DFT results

| Compound | Space group | Case | Theory | Remark | Result |
|---|---|---|---|---|---|
| Al5 Co1 | P-3m1, trigonal | - | HSE06 | doubtful: it includes the strain energy of another functional's geometry | formation energy per atom -0.07 eV per atom |
| Ca1 O2 Zn1 | Pnma, orthorhombic | - | rigid-ion Morse (force field) | - | atomic volume 11.6 Å^3/atom |
| Fe2Ni12AlGa | I4/mmm | - | SOGGA11 | - | total magnetic moment per atom 0.64 Bohr magnetons per atom |
| Co1 Ni2 Ru1 | P-6m2, hexagonal | (11-20) surface, 6.4 Å film | WC | - | WF 4.25 eV |
| Rh1 Sb1 | - | (001) slab, about 10 Å thick, with Bi for the outermost Sb | HISS | doubtful | WF 4.49 eV |
| Ca2 Ge1 S4 | Fddd, orthorhombic | (010) surface, 12.1 Å film | HSE06 | - | calculated lowest direct bandgap 3.286 eV |
| Cu4 La2 P3 | I-4m2, tetragonal | - | optPBE-vdW | - | calculated band gap 0.00 eV |
| Sb5 Se1 Y6 | C2/m, monoclinic | As atom occupying a Sb lattice site (As_{Sb}) (site 2 of 3), 1 in 15 | optB88-vdW | - | near-Fermi-level density of states (DOS, window half-width ≈ 0.4 eV) 0.239 states/eV per atom |